Simulation summary

N2_i molecule in a-In-Ga-Zn-O at an In:Ga:Zn atomic ratio of 4:1:1, mean over sites beside voids by DD-PBE0 + transition-state theory with r2SCAN prefactors (remark: a learned potential made the glass; not checked against measurements; a lower hop is often missed; one hop doesn't show how mobile it is) => log10 of the lowest-energy-barrier N2 hop rate per second at 100 °C (charge 0) -13.6, log10 of the lowest-energy-barrier N2 hop rate per second at 250 °C (charge 0) -6.1, log10 of the lowest-energy-barrier N2 hop rate per second at 400 °C (charge 0) -2.0
two H trapped at one O vacancy in amorphous InGaZnO4, mean over sites by HSE06 + transition-state theory with r2SCAN prefactors (remark: a learned potential made the glass; not checked against measurements) => log10 of the rate per second for two H on metal sites converting to one H on metal and a hydroxyl, lowest-barrier path, charge 0, at 100 °C -2.7, log10 of the rate per second for two H on metal sites converting to one H on metal and a hydroxyl, lowest-barrier path, charge 0, at 250 °C 1.9
O2_i molecule in a-In-Ga-Zn-O at an In:Ga:Zn atomic ratio of 1:3:2, mean over sites beside voids by HSE06 + transition-state theory with r2SCAN prefactors (remark: a learned potential made the glass; not checked against measurements; it may sooner change its charge at most sites; a lower hop is often missed; one hop doesn't show how mobile it is) => log10 of the lowest-energy-barrier O2 hop rate per second at 100 °C (charge 0) -12.9, log10 of the lowest-energy-barrier O2 hop rate per second at 250 °C (charge 0) -5.7, log10 of the lowest-energy-barrier O2 hop rate per second at 400 °C (charge 0) -1.7
an O vacancy holding two H in amorphous In-Ga-Zn oxide (In:Ga:Zn = 3:2:1), mean over sites by DD-PBE0 + transition-state theory with r2SCAN prefactors (remark: a learned potential made the glass; not checked against measurements; in r2SCAN it would probably ionise first at some sites) => log10 of the rate per second for two H on metal sites converting to one H on metal and a hydroxyl, lowest-barrier path, charge 0, at 100 °C -2.7, log10 of the rate per second for two H on metal sites converting to one H on metal and a hydroxyl, lowest-barrier path, charge 0, at 250 °C 1.7, log10 of the rate per second for two H on metal sites converting to one H on metal and a hydroxyl, lowest-barrier path, charge 0, at 400 °C 4.2